GaN, W interstitial defect (W_i), q = +1, S = 1/2, approximate Cs symmetry by PBEsol on HSE06 geometries => net spin on all the Ga atoms 0.17 electrons, net spin on all the N atoms 0.27 electrons, net spin on all the W atoms 0.56 electrons